Task: estimate the r2SCAN result for Pd substituting for Al in L12 scandium trialuminide in Pm-3m (remark: not checked against measurements).
Answer: V_rel -1.2 Å³, lower bound over defect orientations of the formation energy change per unit tensile biaxial strain in the (001) plane -11 meV/%, largest (most positive or least negative) strain derivative of the formation energy among defect orientations, (001) biaxial tension 22 meV/%, strain derivative of the defect formation energy for uniaxial stress along [100] (tensile strain positive), minimum over defect orientations -5 meV/% and rate of change of the formation energy with uniaxial-stress tensile strain along [100], highest value over orientations 23 meV/%

Q: What does HISS give for O interstitial near the amorphous Al₂O₃/amorphous InGa₃Zn₂O₈ interface (0.9 Å into the amorphous InGa3Zn2O8 from interface 2, bonded to 1 Al + 1 In + 1 O at charge +2, bonded to 1 Ga + 1 In + 1 Zn at charge -2) (remark: one site in one model; includes a wider rearrangement of the stack; the defect moves or rebonds away from this site; not converged with the cell's size; its depth differs with its charge; the same calculation in HSE06 missed its lab check)?
A: The 0/-2 CTL referenced to the VBM of amorphous InGa₃Zn₂O₈ is 2.17 eV.

Task: estimate the ωB97M-V/SMD//B3LYP-D4 result for the second transition state in the aqueous cleavage of the Si-Si bond of SiH2(OH)-SiH2BH3⁻ (a cluster model of boron-doped silicon) by HF (3 further explicit waters, etchant at 1 mol/L, associative path; at this point: Si-Si breaks and H transfer).
Answer: Si(central)–Si(leaving) Wiberg index 0.38, IAO net charge q(Si) of the central atom 1.26 e and partial charge on the leaving silicon from intrinsic atomic orbital analysis -0.03 e

Q: What does optB88-vdW//rev-vdW-DF2 give for the reaction chain-C6* → CCCC* + C2* on Rh(111) (chain-C6: a chain of bare carbon atoms) (remark: not checked against measurements)?
A: The energy change of the surface reaction, each species adsorbed on its own is 0.42 eV.

Q: What does PBE0-D3(BJ) on r2SCAN+rVV10 geometries give for the reaction Si-O + NH3 → Si-NH2 + H-O of one molecule with one Si-O bond in organosilicate glass (SiCOH) with CH3/Si = 1/3 (Si₃₀C₁₀O₅₅H₃₀ model) (at one 1.63 Å bond in a bridge with Si–O–Si angle 151°, chosen for an energetically low product, nearest neighbours 3 O and 1 C for the attacked Si and 2 Si for the leaving O) (remark: the same calculation in r2SCAN+rVV10 missed its lab check on reaction energies; the glass is a bond-switching model)?
A: The energy of the product minus that of the free molecule plus the empty glass is -0.25 eV.

Task: estimate the scalar-relativistic PBE0 result for an isolated Te⁰–Xe⁰ atom pair (ΔE = E_pair − ΣE_atom, lowest electronic state identified) (remark: not checked against measurements).
Answer: energy relative to the separated atoms at R = 2.4 Å 1.749 eV, energy relative to the separated atoms at R = 2.6 Å 0.970 eV, energy relative to the separated atoms at R = 2.8 Å 0.762 eV, energy relative to the separated atoms at R = 3 Å 0.454 eV, energy relative to the separated atoms at R = 3.25 Å 0.174 eV and energy relative to the separated atoms at R = 3.5 Å 0.056 eV

Task: estimate the r2SCAN result for Ta substituting for Ge in zinc-blende GeSi in F-43m.
Answer: shortest Ta–Si separation, defect charge +1 2.45 Å, Δr(Ta) from the lattice site, q = +1 0.84 Å, shortest Ta–Si separation, defect charge 0 2.48 Å, Δr(Ta) from the lattice site, q = 0 0.16 Å, shortest Ta–Si separation, defect charge -1 2.46 Å and Δr(Ta) from the lattice site, q = -1 0.07 Å

Q: What does HSE06 give for oxygen vacancy in amorphous In–Ga–Zn–O (In:Ga:Zn = 1:1:4) (mean over sites, EF = Ec, versus ½O₂) (remark: a learned potential made the glass; not checked against measurements; some of its traps are shallow in r2SCAN, and may ionise in a larger cell)?
A: The defect formation energy E^f[X^q] for q = 0 is 3.53 eV.

Task: estimate the HSE06 result for an O atom (bonded to 1 H at 0.98 Å and 3 In at 2.11 to 2.34 Å; bonded to the added H; 2.3 Å into the amorphous In2O3 from the interface) at an O vacancy with added NH (charge +4; 1.3 Å into the amorphous In2O3 from the interface) in a stack of amorphous HfO₂ film on amorphous In₂O₃ (remark: one small model of the interface; includes a wider rearrangement of the stack; atoms move off their sites; the passivant doesn't stay bonded at the defect).
Answer: ground-state O partial charge from intrinsic atomic orbitals -0.74 e

Q: What does LAK on r2SCAN geometries give for an In atom (bonded to 6 O; to 5 O without the defect; 3.80 Å from the defect) at interstitial H (charge -1; as H on metal; nearest metals Ga at 1.6 Å, Zn at 1.8 Å, Zn at 2.9 Å, Ga at 3.1 Å and Zn at 3.5 Å) in amorphous InGaZnO4 (remark: such values missed their lab check, which had only other elements; a learned potential made the glass; usually not the lowest form at this charge; includes a lasting rearrangement of the glass)?
A: The C_Q (e²qQ/h) of ¹¹⁵In is 175 MHz.

Q: What does r2SCAN on r2SCAN+rVV10 geometries give for a C atom (in C2H5Cl2HfO2; bonded to 2 H, O and C; one of 2 alike) of the adsorbed product of the step O-HfCl3* + glycol → O-HfCl2(OCH2CH2OH)* + HCl (earlier: HfCl4 binds at O-H and loses Cl as HCl) on (101)-oriented α-cristobalite SiO₂ with a single-silanol surface concentration of 4.9 × 10¹⁴ cm⁻² (surface concentration Γ = 0.61 nm⁻²) (remark: the product may have lower forms)?
A: The Bader charge on C in the ground state is 0.55 e, the final-state partial charge on C from Bader analysis, including the charge of the core hole is -0.56 e, the screening electrons gained by the adsorbate with the core hole (Bader count, which overstates charge transfer) is 0.10 and the full span of initial-state C 1s XPS shifts within the set of like atoms (highest − lowest) is 0.34 eV.

Q: What does HSE06 (partly with r2SCAN force constants) + T-matrix and Boltzmann transport give for F substituting for As in gallium arsenide (charge-neutral defect, F relaxed from the lattice site to an interstitial-like position next to a vacancy) (remark: the same calculation in r2SCAN missed its lab check)?
A: The lattice contribution to the thermal conductivity at 300 K with 1 × 10¹⁷ defects per cm³ is 46.1 W/m-K, the 300 K lattice thermal conductivity at a defect density of 1E18 cm-3 is 45.2 W/m-K, the lattice thermal conductivity (LTC) with 1 × 10^19 defects/cm^3 at T = 300 K is 38.8 W/m-K, the kph (300 K, defect conc. 1e20 cm⁻³) is 20.6 W/m-K and the κph (T = 300 K, n_def = 1 × 10²¹ cm⁻³) is 7.41 W/m-K.

Q: What does ωB97M-V/SMD//B3LYP-D4 give for the aqueous cleavage of the Si-Si bond of SiH2(OH)-SiH2PH2 (a cluster model of phosphorus-doped silicon) by OH⁻ (1 M etchant, 3 more waters treated explicitly, associative channel) (remark: this method missed its lab check)?
A: The electronic energy of the post-reaction complex with respect to the separated reactants is -168.5 kJ/mol.

Q: What does PBEsol give for wurtzite-type AlN with lutetium substituted on 41.7% of the cation sites (zero stress, single Al₂₈Lu₂₀N₄₈ SQS, monodomain state) (remark: the same calculation in r2SCAN+rVV10 missed its lab check)?
A: The piezoelectric coefficient d33 is 29.6 pm/V, the piezoelectric coefficient d31 is -11.7 pm/V, the piezoelectric coefficient d15 is -3.6 pm/V and the piezoelectric strain coefficient d33,f of a laterally clamped film, along c is 13.20 pm/V.

Task: estimate the r2SCAN+rVV10 result for a substrate-free ZrO₂ film with a thickness of 7 cation layers, cut parallel to the (101) plane of the polar Pca21 crystal (polar axis [001], no adsorbates) (remark: not checked against measurements; includes the effect of the field from its faces' net charge; it may have no barrier to the lower form; only metastable).
Answer: surface excess energy per unit area relative to the parent crystal, averaged over both sides 2.128 J m⁻², relative energy with the bulk monoclinic (P21/c) phase set to zero 738.3 meV per cation and excess energy over the most stable geometry identified for the same slab 34 meV per cation

Q: What does ωB97X-D3(BJ) give for gaseous GeF(OH)3⁻ (doublet, anion of: fluorotrihydroxygermane)?
A: The lowest Hirshfeld spin population among the hydroxide ligands is 0.05 and the maximum integrated Hirshfeld spin density on one hydroxyl ligand is 0.16.

Task: estimate the LAK on r2SCAN geometries result for an O atom (bonded to 2 In and 2 Zn; to 3 In and 1 Zn without the defect; 2.74 Å from the defect) at interstitial H (charge -1; as a hydroxyl; nearest metals Zn at 2.7 Å, In at 2.8 Å, In at 2.8 Å, In at 2.8 Å and Zn at 2.9 Å) in amorphous In-Ga-Zn oxide (In:Ga:Zn = 5:1:3) (remark: such values missed their lab check; a learned potential made the glass; it may ionize in a larger cell; metals trap two of the electrons, and in HSE06 such forms are almost never as stable as charge +1; includes a lasting rearrangement of the glass; the sign means little, as η is near 1).
Answer: C_Q (e²qQ/h) of ¹⁷O 1.64 MHz

Q: What does r2SCAN+rVV10 give for the etch step (*Si)2(*SiH)Si(NH2) + HF(g) + HF(g) → (*Si)2(*SiH)SiF + HF(g) + NH3(g) (HF replacing NH2, with a second HF as the proton's relay) on slab of Si(100)-(2×1) with one NH₂ and one H bonded to every dimer, NH₂ lining one side of the row and H the other (1.18 nm² supercell)?
A: The new Si-F bond length in the product is 1.63 Å.

Q: What does r2SCAN-D4//ωB97X-D3(BJ) give for the gas-phase dissociation RhCp(C2Me2) → RhCp + MeC≡CMe (C2Me2: 2-butyne) (remark: not checked against measurements)?
A: The bond strength (BDE, 0 K) is 2.89 eV.

Task: estimate the a collision-limit estimate on PBE0-D3(BJ) with Lindemann falloff result for the gas-phase reaction Al(C2H5)2(acac) → Al(C2H5)2 + acac (acac: acetylacetonate) (remark: not checked against measurements).
Answer: log10 of the upper limit to the rate constant in s⁻¹ at 300 °C in 100 Pa of N₂ -29.2

Q: What does ωB97M-V//ωB97X-D3(BJ) give for the gas-phase dissociative electron attachment e⁻ + SiCl3(acac) → SiCl3 + acac⁻ (acac: acetylacetonato) (remark: not checked against measurements)?
A: The thermochemical threshold at 0 K is 1.51 eV.

Q: What does B2GP-PLYP-D3(BJ)//ωB97X-D3(BJ) give for gaseous Ga(NCO)2 (name: bis(isocyanato)gallium) (remark: not checked against measurements)?
A: The VIE is 9.02 eV, the adiabatic ionization energy is 7.99 eV, the EA_vert is 2.45 eV, the EA_ad is 3.17 eV and the E(neutral) − E(anion) at the anion's equilibrium geometry is 3.84 eV.

Task: estimate the B3LYP-D4/C-PCM with 12 explicit outer waters result for [ZrCl₃(OH)(H₂O)₂] dissolved in water (six-coordinate octahedral, total spin 0).
Answer: average bond distance r(Zr–Cl) 2.495 Å, mean Zr–OH bond distance 1.928 Å, mean Zr–O(H2O) bond length 2.245 Å, number of H-bonds donated to outer-shell waters 5 and number of solute–outer water hydrogen bonds with the solute as acceptor 2

Task: estimate the transition-state theory on r2SCAN+rVV10 result for one Xe atom in phosphosilicate glass with one P to eight Si (modelled as Si32P4O74) (at one cell's bottleneck, in a ring of 11 Si, 1 P and 12 O atoms, centred 2.09 Å from the nearest atom of the undisturbed glass, closest contact Xe to O 2.76 Å) (remark: not checked against measurements; the glass is a bond-switching model; uncertain by an order of magnitude or more; a real film may be far more permeable).
Answer: log10 permeability coefficient (mol m⁻¹ s⁻¹ Pa⁻¹) for that cell at 25 °C, dilute gas -48.6, log10 permeability coefficient (mol m⁻¹ s⁻¹ Pa⁻¹) for that cell at 200 °C, dilute gas -36.0, log10 permeability coefficient (mol m⁻¹ s⁻¹ Pa⁻¹) for that cell at 400 °C, dilute gas -29.6 and log10 permeability coefficient (mol m⁻¹ s⁻¹ Pa⁻¹) for that cell at 900 °C, dilute gas -23.0